Calculations on Cd₂Mg (space group C2/m) (under biaxial strain of -1% in the (001) plane) with GGA-PBEsol yield a lattice parameter a of 11.26 angstrom, a cell length b of 3.087 angstrom, a c of 7.337 angstrom, a crystal density of 6.789 g cm⁻³, a ⟨d_NN⟩ of 3.020 angstrom and a minimum first-shell distance around Cd of 3.011 angstrom.
Calculations on GaLuN₃Y (space group Imm2) (3 GPa) with GGA-PBE yield a lattice parameter a of 3.279 angstrom, a cell length b of 4.761 angstrom, a c of 9.700 angstrom, a crystal density of 8.237 g cm⁻³, a ⟨d_NN⟩ of 2.255 angstrom and a minimum first-shell distance around Y of 2.313 angstrom.